Calculated properties

We ran r2SCAN+rVV10 on the etch step (*C)3SiH + F(g) → (*C)3Si• + HF(g) (F• taking H) on H-covered 4H-SiC(0001) with one adatom bound to each topmost Si (cell area 0.98 nm²) (remark: on the hexagonally stacked one of this polytype's two terraces) and found that its dipole moment change Δμ_z per cell (z pointing out of the surface, after minus before the step, any volatile product removed) is -0.01 e Å.

When the aqueous cleavage of the Zn-O bond of Zn(OH)(H2O)2-OSn(OH)3 (a cluster model of an oxide of In, Ga, Zn or Sn, such as IGZO or ITO) by water (+3 explicit H2O, pure H2O, hydrolysis) is calculated with PBE0-D3(BJ)/SMD//B3LYP-D4 (remark: this method missed its lab check; the metal has fewer neighbors than in many solids, so may react far more easily than its film; the metal may hold too few waters; ωB97M-V's barriers on metals are below measured ones; forms with a further bridge, which can be much lower, were left out), the maximum Gibbs energy rise from the reactants or any minimum to a later transition state at 25 °C is 29.5 kJ mol⁻¹ and the lg(k/s⁻¹) per bond from Eyring theory in pure H2O at 25 °C is 7.6.

We ran B2GP-PLYP-D3(BJ)//ωB97X-D3(BJ) on the gas-phase dissociative electron attachment e⁻ + ZrCpH2 → ZrCpH + H⁻ (remark: not checked against measurements) and found that its thermochemical onset at 0 K is 2.39 eV.

When Hf(OMe)4 adsorbed on Si(100)-(2×1), with one OH and one H on each dimer, and every OH on the same side of the row (coverage 0.85 per nm², intact) is calculated with r2SCAN+rVV10, the deformation energy of the substrate is 0.33 eV, the energy cost of distorting the adsorbate from its free geometry to its adsorbed geometry is 0.55 eV, the interaction energy (E_int) of the distorted fragments, adsorbate and surface is -2.17 eV and the adsorption energy contribution from nonlocal vdW correlation is -0.43 eV.